DFT results

We ran r²SCAN on Ca₄AgGa in C2/c and found that its occupation n_4d per Ag atom is 9.9, its barycentre of the filled part of the Ag 4d band referenced to the Fermi energy is -5.18 eV, its occupation n_4s per Ga atom is 1.7, its barycentre of the filled part of the Ga 4s band referenced to the Fermi energy is -5.80 eV, its occupation n_4p per Ga atom is 3.7 and its barycentre of the filled part of the Ga 4p band referenced to the Fermi energy is -1.12 eV.